Simulation summary

NpPd2Ge2 (I4/mmm)
functional: DFT-PBEsol
magnetic moment: 0.77 μB/atom

RaSiCl6 (R-3)
functional: DFT-HSE06
E_f: -1.65 eV atom⁻¹

Li3YSb2 (P-3m1)
functional: PET-OMat-S (machine-learned potential)
E_f: -0.83 eV atom⁻¹

BaCdS2O8 (R-3)
functional: HSE06+BSE
electron–hole binding energy of the lowest direct excitonic state: 1.062 eV
BSE refractive index at 589 nm: 1.724